Calculated properties

fluorite calcium difluoride, Ge at the Ca position by r2SCAN with HSE06 band edges (remark: the host's gap may be too narrow) -> trap level Et − Ev (0/+2) 3.90 eV, trap depth Ec − Et (0/+2) 5.55 eV
amorphous Al2O3 with a surface fluorine concentration of 7.2 at./nm², band of the Al-F stretch of F bonded to Al (the higher in wavenumber of 2 such; one mode per cell), computational cell 1.1 nm² in area by r2SCAN+rVV10 (remark: one small patch, and a learned potential made the glass) -> average length of the stretching bonds 1.633 angstrom, Cartesian IFC between the bonded atoms in the bond direction 29.8 eV/Å²
diamond cubic Si [Fd-3m], Ga on Si's site next to Pt on Si's site, net spin 1 μB at charge 0 and 0 μB at charge -1 by DFT (r2SCAN) (remark: the spin is unsure; this method missed its lab check) -> trap level Et − Ev (-1/0) 0.61 eV, trap depth Ec − Et (-1/0) 0.16 eV
SrNi2Sb2 [I4/mmm, tetragonal], crystal structure from r2SCAN by r2SCAN+SOC -> resistivity–mean free path product for transport along a, constant-λ approximation 15.6 ×10⁻¹⁶ Ω m², ρ₀λ product along c (constant mean free path approximation) 12.9 ×10⁻¹⁶ Ω m², resistivity-mean free path product ρλ in the constant-λ approximation (from the orientationally averaged conductivity) 14.6 ×10⁻¹⁶ Ω m²
180° domain wall on the (010) plane of Pca2_1 HfO2, with the tetragonal pattern reversed and the polar layers in register, which is locally Pbca, strained across the polar axis by 0% along a and +1.5% along b by HSE06 on r2SCAN+rVV10 geometries (remark: not checked against measurements) -> calculated E_gap (of a single domain, on the supercell's k-mesh) 6.09 eV, calculated E_gap (with the walls, on the supercell's k-mesh) 5.99 eV, VBM position relative to the single-domain VBM 0.00 eV, conduction band minimum relative to that of a single domain -0.11 eV
one gold atom adsorbed on the bare (0001) face of β-phase Si3N4, no chemical reaction with the support by HSE06+D3(BJ)//r2SCAN+rVV10 (remark: the same calculation in r2SCAN+rVV10 missed its lab check; the surface is metastable, as it has a lower form) -> binding energy relative to the free atom (positive = bound) 2.50 eV
the gas-phase reaction WO(NEtMe)4 → WO(NEtMe)3 + NEtMe by ωB97M(2)//PBE0-D3(BJ) (remark: not checked against measurements) -> bond dissociation enthalpy at 298 K 256.0 kJ mol⁻¹
bare Pt(111), reaction [C5H14NSi]* + HfCl4 → Cl* + [C5H14NSi]HfCl3* at a full inhibitor layer of (dimethylamino)trimethylsilane (bound by SiMe3(NMe2) → SiC5H14N* + ½ H2; 1.8 per nm²), 1.67 nm² cell, gas at 10 Pa by transition-state theory on rev-vdW-DF2//r2SCAN+rVV10 (remark: not checked against measurements; from a constrained structure, not a true saddle; the top may be a constrained point on the way into the layer; with estimated vibrations) -> Arrhenius parameter Ea for the rate constant from the adsorbed state at 250 °C 0.36 eV, log10 of the surface reaction rate constant relative to the adsorbed state, k in s⁻¹, T = 250 °C 8.6, log10(k_−1/s⁻¹) for the reverse step at 250 °C 6.1, log10 of the forward turnover frequency in s⁻¹ at 250 °C, neglecting the reverse reaction -1.0